HSE06 ΔSCF on r2SCAN+rVV10 geometries gives a surface Zr atom (bonded to 7 O, and to Cl of the adsorbate; 1.4 Å below the adsorbate-free surface's top heavy atom) beside the adsorbed product of the step HfCl3* → HfCl2* + Cl* (earlier: HfCl4 dissociates at its bond to Cl) on bare monoclinic ZrO2(-111) (coverage 0.75 per nm²) (remark: its lab check passed, but had no case like this; the product may have lower forms; less sure for a transition metal in a compound) a Zr 3d5/2 core-level shift with respect to the substrate line of -0.02 eV.